Calculated properties

Crystal; System; Method; Calculated smallest direct gap [eV]; Hole mass (harmonic mean over directions) [m_e]
CO2-III; [100] axis strained by +2.4%, remaining dimensions unchanged; HSE06+D3; 8.705; 3.211